Q: What does BEEF-vdW give for Fe substituting for Ir (site 1 of 2) in Sc2Ir3Rh3B4 (P2/m) (1 in 6) (remark: doubtful: it includes the strain energy of another functional's geometry)?
A: The ΔE_sub is 0.34 eV.

Q: What does SOGGA give for the neutral silver vacancy (site 1 of 3) in Ag5F6 (C2/m) (supercell of 33 atoms)?
A: The electronic density of states near the Fermi level (within about 0.4 eV) is 0.536 states/eV per atom.

Q: What does DFT-LDA give for a neutral Sr-on-Ta antisite (site 1 of 2) in NaSr2Ta3O9 (P-3m1) (45-atom cell, from the pure elements) (remark: doubtful: it includes the strain energy of another functional's geometry)?
A: The energy of formation is 0.48 eV.

Q: What does DFT-LDA give for Nb4IrRhAl6 (P-3m1) (remark: doubtful: it includes the strain energy of another functional's geometry)?
A: The Nb2IrAl3–Nb2RhAl3 mixing energy (P63/mmc endmembers as reference) is 0.308 meV atom⁻¹.

Q: What does DFT-LDA give for the (100) surface of Cs2IrCl4Br2 (I4/mmm) (thickness t = 11.1 Å)?
A: The electronic density of states near the Fermi level (within about 0.2 eV) is 0.931 states/eV per atom, the DOS spin polarization near EF is -60.97 % and the maximum site-projected spin moment is 0.589 μB.

Task: estimate the r²SCAN+D3(BJ) result for an antimony substitutional on niobium in Zr3NbTe8 (R-3m) (1/4 substitution).
Answer: cell parameter a 7.895 Å, lattice parameter c 20.87 Å, avg. dopant–NN distance (6 neighbors) 2.998 Å and atomic volume change ΔΩ/Ω0 2.201 %

Q: What does DFT (PBEsol) give for the (110) surface of Ti3In (Fm-3m) (thickness t = 4.6 Å)?
A: The calculated bandgap energy is 0.00 eV.

Task: estimate the optB86b-vdW result for the (001) surface of IrInO4 (P2/c) (thickness t = 10.6 Å).
Answer: electronic density of states near the Fermi level (within about 0.2 eV) 0.728 states/eV per atom